First-principles data

When the surface reaction CH2CH* + O* ⟶ C2H2* + OH* on the Mo(111) slab is calculated with optB88-vdW//rev-vdW-DF2 (remark: not checked against measurements), the reaction energy for separately adsorbed reactants and products is -0.05 eV.

When the surface reaction CH3CH(CH)NC(CH3)N* + O* ⟶ CH3CH(C)NC(CH3)N* + OH* on the Co(0001) slab is calculated with rev-vdW-DF2 (remark: not checked against measurements), the reaction energy for separately adsorbed reactants and products is 0.10 eV.

We ran rev-vdW-DF2//r²SCAN+rVV10 on the reaction [C6H6N]* + MoCl5 → Cl* + [C6H6N]MoCl4 at a full inhibitor layer of aniline (bound by aniline + OH* → C6H6N* + H2O; 4.2 per nm²) on Cu2O(100) with 5.6 bridging OH per nm² (a model of copper's native oxide) (1.43 nm² cell) (remark: not checked against measurements; a surface atom is drawn up, over an unknown barrier; other bonds change too) and found that its overall energy change of reaction from isolated reactants to isolated products is 0.38 eV.

We ran r²SCAN+rVV10//rev-vdW-DF2 on the reaction Ni(Cp)* → Ni(cyclo[CCHCHCHCH])* + H* on Ni(111) (remark: this method puts whole depositions too far uphill) and found that its reaction energy for separately adsorbed reactants and products is 0.00 eV.

When the reaction Sb (second layer) + Si (top layer) → Sb (top layer) + Si (second layer) (direct exchange between the top two layers; the two bonded atoms swap places directly, with no adatom or vacancy to help) on biaxially strained (−3.0%) clean Si(001)-(2×1) (slab model with a 2.22 nm² lateral cell) is calculated with rev-vdW-DF2//r²SCAN+rVV10 (remark: not checked against measurements), the reaction energy ΔE is -1.25 eV.

We ran optB88-vdW//rev-vdW-DF2 on the reaction HfHNCl* → HfHN* + Cl* on Hf/N-terminated HfN(100) (remark: this method puts whole depositions too far uphill; the program warned about an electronic state) and found that its reaction energy for separately adsorbed reactants and products is 0.54 eV.

We ran RPBE//r²SCAN+rVV10 on the reaction SiHCl* → Si* + HCl(g) (elimination from an adsorbed fragment; the group's Cl leaves with one of its own H atoms) bridging the two atoms of one dimer (Si and Si) on otherwise H-terminated Si(001)-(2×1) (slab model with a 2.36 nm² lateral cell) (remark: not checked against measurements) and found that its reaction energy to the separated products is 2.02 eV, its ΔE(ads. products), pre-desorption reaction energy is 2.11 eV and its product desorption energy is -0.09 eV.

We ran rev-vdW-DF2 on the reaction Ni(iPr-amd)* + H* → Ni* + HiPr-amd* on Ni-terminated δ-Ni2Si(100) (axes b < a < c) (HiPr-amd: N,N'-diisopropylacetamidine, iPr-amd: N,N'-diisopropylacetamidinate) (remark: this method puts whole depositions too far uphill) and found that its reaction energy for separately adsorbed reactants and products is 0.03 eV.

When loss of one Br atom from adsorbed SiBrCl2 to the surface, forming SiCl2* and Br*, on Si-terminated TaSi2(10-12) is calculated with RPBE//rev-vdW-DF2 (remark: not checked against measurements), the reaction energy for separately adsorbed reactants and products is -0.32 eV.

We ran RPBE//rev-vdW-DF2 on loss of one Cl atom from adsorbed SiCl2N(CH3)2 to the surface, forming SiClN(CH3)2* and Cl*, on Si-terminated MoSi2(112) in the tetragonal phase (remark: not checked against measurements) and found that its reaction energy for separately adsorbed reactants and products is -0.30 eV.

We ran r²SCAN+rVV10//rev-vdW-DF2 on the dissociation of adsorbed NH2NH into adsorbed NHNH and H on W(110) (remark: not checked against measurements) and found that its reaction energy for separately adsorbed reactants and products is -0.98 eV.

When RuCl2* dissociation to RuCl* + Cl* over the Ru/Si-terminated CsCl-type RuSi(110) slab is calculated with RPBE//rev-vdW-DF2 (remark: this method puts whole depositions too far uphill), the reaction energy for separately adsorbed reactants and products is 0.38 eV.

When the reaction AlH(Cp)* → Al(Cp)* + H* on Al-terminated Al3Ta(110) is calculated with RPBE//rev-vdW-DF2 (remark: this method puts whole depositions too far uphill), the reaction energy for separately adsorbed reactants and products is 0.60 eV.

When the reaction SiCl2(g) → SiCl2* (addition to dangling bonds; the Si atom bridges the two sites) at the two atoms of one dimer (bare Ge and bare Ge) on otherwise H-terminated Ge(001)-(2×1) (slab model with a 2.56 nm² lateral cell) is calculated with rev-vdW-DF2//r²SCAN+rVV10 (remark: not checked against measurements), the reaction energy ΔE, separated reactants → product is -1.80 eV.

We ran r²SCAN+rVV10//rev-vdW-DF2 on cyclo[CH(O)CHCHCHCHCHCHCH]_ad + O_ad → cyclo[C(O)CHCHCHCHCHCHCH]_ad + OH_ad on the (111) surface of Cu (remark: not checked against measurements) and found that its reaction energy for separately adsorbed reactants and products is -1.21 eV.

We ran r²SCAN+rVV10//rev-vdW-DF2 on the dissociation of adsorbed CH2CH(CH2)O into adsorbed CH2CH(CH)O and H on Rh(211) (remark: not checked against measurements; the slab's lower magnetic state isn't used) and found that its reaction energy for separately adsorbed reactants and products is -0.56 eV.

When the reaction OH* → H* + O* on Si-terminated CoSi2(111) is calculated with r²SCAN+rVV10//rev-vdW-DF2 (remark: not checked against measurements), the reaction energy for separately adsorbed reactants and products is 0.19 eV.

When the elementary step CHNH* → CH* + NH* on Si-terminated IrSi(011) (b < a < c setting) is calculated with r²SCAN+rVV10//rev-vdW-DF2 (remark: not checked against measurements), the reaction energy for separately adsorbed reactants and products is 1.46 eV.

When the etch step *AlF2 + HCl(g) → *AlF2-Cl + H (on 1 N) (HCl splitting its H-Cl bond) on AlN(0001), with three F for every four top Al atoms (periodic surface cell, 1.00 nm² in area) is calculated with r²SCAN+rVV10 (remark: not checked against measurements; other bonds change too; the polar slab has an unscreened field; the product isn't quite the equation's), the ΔE_rxn (separated reactants → product) is -0.81 eV.

When the reaction O-H* + Ru(acac)3 → O-Ru(acac)2* + Hacac (Ru(acac)3 = tris(acetylacetonato)ruthenium) at a full inhibitor layer of acetic acid (bound by AcOH + OH* → C2H3O2* + H2O; 3.4 per nm²) on amorphous SiO2 with 4.1×10¹⁴ OH/cm² (1.45 nm² of surface per supercell) is calculated with HSE06-D3(BJ)//r²SCAN+rVV10 (remark: not checked against measurements; one patch of a glass that a learned potential made; the slab has a lower form), the E(adsorbed products) − E(separated reactants) is 0.76 eV and the overall energy change of reaction from isolated reactants to isolated products is 0.96 eV.

We ran rev-vdW-DF2 on the reaction AlClF2* → AlF2* + Cl* on Al/Rh-terminated RhAl(110) (remark: this method puts whole depositions too far uphill) and found that its reaction energy for separately adsorbed reactants and products is -0.10 eV.

When the reaction BuSH → SBu* + H* (by S-H scission; BuSH = butanethiol) on clean Ru(0001) surface (1.01 nm² of surface per supercell) is calculated with r²SCAN+rVV10 (remark: not checked against measurements), the E(adsorbed products) − E(separated reactants) is -3.55 eV.

We ran rev-vdW-DF2//r²SCAN+rVV10 on the reaction Hf(NMe2)4 → Hf(NMe2)3* + NMe2* (Hf(NMe2)4 = tetrakis(dimethylamido)hafnium) at a full inhibitor layer of (dimethylamino)trimethylsilane (bound by SiMe3(NMe2) + H* → SiC3H9* + C2H7N; 2.7 per nm²) on native oxide of molybdenum, modeled as amorphous MoO3 with 4.1 OH per nm² (1.46 nm² of surface per supercell) (remark: not checked against measurements; a surface atom is drawn up, over an unknown barrier; one patch of a glass that a learned potential made) and found that its E(adsorbed products) − E(separated reactants) is -0.36 eV.

When the reaction Mo((CH3)3CN)(N(CH3)2)* → Mo(N(CH3)2)* + (CH3)3CN* on Mo/N-terminated β-Mo2N(001) is calculated with optB88-vdW//rev-vdW-DF2 (remark: this method puts whole depositions too far uphill; the program warned about an electronic state), the reaction energy for separately adsorbed reactants and products is 0.94 eV.